Computed values

## Ir(111) surface with a 1/4 ML (2×2) oxygen overlayer in fcc hollow sites, F atom (bonded to Ir of the surface) of reacted CF2 (split into CF (on Ir and O) and F (on Ir)), coverage 0.98 × 10¹⁴ cm⁻²
r2SCAN ΔSCF on r2SCAN+rVV10 geometries results
remark: not checked against measurements; other products may be lower
core-level F 1s binding-energy shift (relative to F bonded to C in gaseous CF2, after adding the adsorbate-free surface's work function): -7.90 eV
initial-state part of the F 1s shift (relative to F bonded to C in gaseous CF2, after adding the adsorbate-free surface's work function): -3.30 eV
final-state (screening) part of the F 1s shift (relative to F bonded to C in gaseous CF2, after adding the adsorbate-free surface's work function): -4.60 eV

## α-quartz silica [P3_221, No. 154], Hf–F complex (HfSi–FO), charge -1, atom: F with 1 Hf at 1.97 Å and 1 O at 2.54 Å, part of the defect
PBEsol ΔSCF on r2SCAN geometries results
remark: such values missed their lab check, which had only other elements
core-level F 1s binding-energy shift (relative to F on O's site at charge +1): -7.21 eV

## p(2×2) asymmetric-dimer reconstruction of clean Ge(100), F atom (bonded to Ge of the surface; one of 2 alike) of reacted F2 (split into 2 × F (on Ge)), coverage 0.78 × 10¹⁴ cm⁻²
r2SCAN ΔSCF on r2SCAN+rVV10 geometries results
remark: not checked against measurements; other products may be lower
core-level F 1s binding-energy shift (relative to F bonded to F in gaseous F2): -8.02 eV
initial-state part of the F 1s shift (relative to F bonded to F in gaseous F2): -4.19 eV
final-state (screening) part of the F 1s shift (relative to F bonded to F in gaseous F2): -3.83 eV

## hydroxylated (-111) surface of monoclinic HfO2 with 2.3 terminal and 2.3 bridging OH groups per nm², F atom (in F5W; bonded to W; F-W 1.85 Å) of the adsorbed product of the step O-H* + WF6 → O-WF5* + HF, coverage 0.76 × 10¹⁴ cm⁻²
r2SCAN ΔSCF on r2SCAN+rVV10 geometries results
remark: not checked against measurements; the product may have lower forms
core-level F 1s binding-energy shift (relative to F bonded to W in gaseous WF6): -3.54 eV
initial-state part of the F 1s shift (relative to F bonded to W in gaseous WF6): -2.33 eV
final-state (screening) part of the F 1s shift (relative to F bonded to W in gaseous WF6): -1.21 eV

## anatase titanium dioxide [I4_1/amd, No. 141], H–F complex (H(i)–F(O)), charge +2, atom: F with 3 Ti at 2.07 to 2.22 Å and 2 O at 2.48 Å, part of the defect
HSE06 ΔSCF on r2SCAN geometries results
remark: such values missed their lab check, which had only other elements
core-level F 1s binding-energy shift (relative to F on O's site at charge +1): 0.02 eV

## Ru(0001) surface with a monolayer of hydrogen adsorbed at fcc hollow sites, F atom (in C2H2F3O2; bonded to C; one of 3 alike) of reacted CF3COOH (turned into C2H2F3O2 (with H from the slab, on Ru)), coverage 0.99 × 10¹⁴ cm⁻²
r2SCAN ΔSCF on r2SCAN+rVV10 geometries results
remark: not checked against measurements; other products may be lower
core-level F 1s binding-energy shift (relative to F bonded to C in gaseous CF3COOH, after adding the adsorbate-free surface's work function): -1.84 eV
initial-state part of the F 1s shift (relative to F bonded to C in gaseous CF3COOH, after adding the adsorbate-free surface's work function): -0.14 eV
final-state (screening) part of the F 1s shift (relative to F bonded to C in gaseous CF3COOH, after adding the adsorbate-free surface's work function): -1.70 eV

## hydroxyl-covered (0001) face of alpha-Al2O3 bearing 15.3 bridged OH groups per square nanometre, F atom (bonded to P) of intact adsorbed PF5, coverage 0.73 × 10¹⁴ cm⁻²
HSE06 ΔSCF on r2SCAN+rVV10 geometries results
remark: not checked against measurements; at best metastable, as a reacted form is lower; a bond of the surface opens
core-level F 1s binding-energy shift (relative to F bonded to P in gaseous PF5, 1.54 Å from its heavy neighbour): -4.45 eV

## bare NiSi(010), in the setting Pnma, whose b is the shortest axis, F atom (in F5Mo; bonded to Mo, and to Ni of the surface) of reacted MoF6 (split into F4Mo (on Ni and Si) and 2 × F (on Si)), coverage 0.89 per nm²
RPBE ΔSCF on r2SCAN+rVV10 geometries results
remark: not checked against measurements; the thin slab distorts; the surface is metastable, as it has a lower form; other products may be lower
core-level F 1s binding-energy shift (relative to F bonded to Mo in gaseous MoF6, after adding the adsorbate-free surface's work function): -4.36 eV

## bare NiAl(110), F atom (bonded to Al of the surface) of reacted CF3 (split into CF2 (on Ni) and F (on Al)), coverage 1.08 per nm²
PBEsol ΔSCF on r2SCAN+rVV10 geometries results
remark: not checked against measurements; other products may be lower
core-level F 1s binding-energy shift (relative to F bonded to H in gaseous HF, after adding the adsorbate-free surface's work function): -5.98 eV

## bare (111)-oriented copper surface, F atom (bonded to C; one of 6 alike) of intact adsorbed hexafluoroacetylacetone (enol), coverage 1.14 × 10¹⁴ cm⁻²
PBEsol ΔSCF on r2SCAN+rVV10 geometries results
remark: not checked against measurements
core-level F 1s binding-energy shift (relative to F bonded to C in gaseous Hhfac, 1.34 Å from its heavy neighbour, after adding the adsorbate-free surface's work function): -2.40 eV

## Si(100)-(2×1), with one OH and one H on each dimer, and every OH on the same side of the row, F atom (bonded to Hf; one of 4 alike) of intact adsorbed HfF4, coverage 0.85 per nm²
r2SCAN ΔSCF on r2SCAN+rVV10 geometries results
remark: not checked against measurements
core-level F 1s binding-energy shift (relative to F bonded to Hf in gaseous HfF4): -3.19 eV
initial-state part of the F 1s shift (relative to F bonded to Hf in gaseous HfF4): -1.76 eV
final-state (screening) part of the F 1s shift (relative to F bonded to Hf in gaseous HfF4): -1.43 eV

## IGZO (InGaZnO4) [P2/m, No. 10], F–Al complex (F(i)–Al(Ga)), Ga and Zn ordered in rows, charge -1, atom: F with 1 Al at 1.82 Å, 2 Zn at 2.00 Å and 2 O at 2.27 Å, part of the defect
HSE06 ΔSCF on r2SCAN geometries results
remark: such values missed their lab check, which had only other elements
core-level F 1s binding-energy shift (relative to F on O's site at charge +1): -1.90 eV

## bixbyite indium oxide, vacancy–F complex (VIn–FO), charge -2, on the In site with 6 O at 2.18 Å, atom: F with 3 In at 2.15 to 2.35 Å and 2 O at 2.71 Å, part of the defect
PBEsol ΔSCF on r2SCAN geometries results
remark: such values missed their lab check, which had only other elements
core-level F 1s binding-energy shift (relative to F on O's site at charge +1): -1.46 eV

## H/Si0.5Ge0.5(100)-(2×1) with two H per dimer, one on each atom, F atom (in C4F6; bonded to C; F-C 1.34 Å; one of 3 alike) of reacted hexafluorobutadiene (inserted into a surface Ge-Si bond), coverage 0.82 × 10¹⁴ cm⁻²
PBEsol ΔSCF on r2SCAN+rVV10 geometries results
remark: not checked against measurements; one random arrangement of the alloy; other products may be lower
core-level F 1s binding-energy shift (relative to F bonded to C in gaseous C4F6, 1.35 Å from its heavy neighbour): -1.70 eV

## bare (-111) surface of monoclinic ZrO2, F atom (in C4F4; bonded to C, and to Zr of the surface) of reacted hexafluorobutadiene (split into C4F4 (on O and Zr) and 2 × F (on Zr)), coverage 0.75 × 10¹⁴ cm⁻²
HSE06 ΔSCF on r2SCAN+rVV10 geometries results
remark: not checked against measurements; other products may be lower
core-level F 1s binding-energy shift (relative to F bonded to C in gaseous C4F6, 1.31 Å from its heavy neighbour): -3.24 eV

## bare RuAl(110), F atom (bonded to Al and Ru of the surface; one of 2 alike) of reacted SF6 (split into F3S (on Ru), 2 × F (on Al and Ru) and F (on Al)), coverage 1.00 per nm²
PBEsol ΔSCF on r2SCAN+rVV10 geometries results
remark: not checked against measurements; other products may be lower
core-level F 1s binding-energy shift (relative to F bonded to S in gaseous SF6, after adding the adsorbate-free surface's work function): -5.98 eV

## bare (110)-oriented tungsten surface, F atom (bonded to Mo, and to 2 W of the surface) of intact adsorbed MoF6, coverage 0.88 × 10¹⁴ cm⁻²
r2SCAN ΔSCF on r2SCAN+rVV10 geometries results
remark: not checked against measurements; partly dissociated, with a bond stretched by over 18%; at best metastable, as a reacted form is lower
core-level F 1s binding-energy shift (relative to F bonded to Mo in gaseous MoF6, after adding the adsorbate-free surface's work function): -3.42 eV
initial-state part of the F 1s shift (relative to F bonded to Mo in gaseous MoF6, after adding the adsorbate-free surface's work function): -0.54 eV
final-state (screening) part of the F 1s shift (relative to F bonded to Mo in gaseous MoF6, after adding the adsorbate-free surface's work function): -2.88 eV

## bare (110)-oriented molybdenum surface, F atom (bonded to Mo, and to Mo of the surface; F-Mo 2.14 Å, F-surface Mo 2.03 Å; one of 2 alike) of intact adsorbed MoF6, coverage 0.89 × 10¹⁴ cm⁻²
PBEsol ΔSCF on r2SCAN+rVV10 geometries results
remark: not checked against measurements; at best metastable, as a reacted form is lower
core-level F 1s binding-energy shift (relative to F bonded to Mo in gaseous MoF6, after adding the adsorbate-free surface's work function): -3.98 eV

## pristine C54 TiSi2(001), F atom (bonded to Ti of the surface; one of 3 alike) of reacted hexafluorobutadiene (split into C4F3 (on Si and Ti) and 3 × F (on Ti)), coverage 0.64 × 10¹⁴ cm⁻²
r2SCAN ΔSCF on r2SCAN+rVV10 geometries results
remark: not checked against measurements; the thin slab distorts; the surface is metastable, as it has a lower form; other products may be lower
core-level F 1s binding-energy shift (relative to F bonded to C in gaseous C4F6, 1.31 Å from its heavy neighbour, after adding the adsorbate-free surface's work function): -7.49 eV
initial-state part of the F 1s shift (relative to F bonded to C in gaseous C4F6, 1.31 Å from its heavy neighbour, after adding the adsorbate-free surface's work function): -3.84 eV
final-state (screening) part of the F 1s shift (relative to F bonded to C in gaseous C4F6, 1.31 Å from its heavy neighbour, after adding the adsorbate-free surface's work function): -3.65 eV

## bare (111)-oriented rhodium surface, F atom (bonded to Rh of the surface; one of 2 alike) of reacted SF6 (split into F3S (on Rh) and 3 × F (on Rh)), coverage 1.01 × 10¹⁴ cm⁻²
RPBE ΔSCF on r2SCAN+rVV10 geometries results
remark: not checked against measurements; other products may be lower
core-level F 1s binding-energy shift (relative to F bonded to S in gaseous SF6, after adding the adsorbate-free surface's work function): -6.80 eV

## bare TiN(100), F atom (in C2F3O2; bonded to C; one of 3 alike) of reacted CF3COOH (split into C2F3O2 (on Ti) and H (on N)), coverage 0.86 per nm²
r2SCAN ΔSCF on r2SCAN+rVV10 geometries results
remark: not checked against measurements; other products may be lower; the hole is probably overscreened in this small cell; a charge-transfer final state, so the main line may lie higher
core-level F 1s binding-energy shift (relative to F bonded to C in gaseous CF3COOH, after adding the adsorbate-free surface's work function): -2.71 eV
final-state (screening) part of the F 1s shift (relative to F bonded to C in gaseous CF3COOH, after adding the adsorbate-free surface's work function): -1.67 eV

## HfZrO4 [Pc], C on O's site next to F on O's site, polar orthorhombic phase, Hf and Zr in alternate (001) planes, charge +1, on the O site with 2 Zr at 2.04 to 2.16 Å and 1 Hf at 2.13 Å and the O site with 2 Hf at 2.04 to 2.13 Å and 1 Zr at 2.17 Å, atom: F with 2 Hf at 2.14 to 2.21 Å, 1 Zr at 2.46 Å and 4 O at 2.53 to 2.75 Å, part of the defect
r2SCAN ΔSCF results
remark: such values missed their lab check, which had only other elements
core-level F 1s binding-energy shift (relative to F on O's site at charge +1): -0.30 eV
initial-state part of the F 1s shift (relative to F on O's site at charge +1): -0.25 eV
final-state (screening) part of the F 1s shift (relative to F on O's site at charge +1): -0.05 eV